| crystal | symmetry | method | mean density of states in a window of roughly ±0.4 eV centred on EF [states/eV per atom] |
|---|---|---|---|
| ordered ZrSe1.5Te0.5 | C2/m | rev-vdW-DF2 | 0.234 |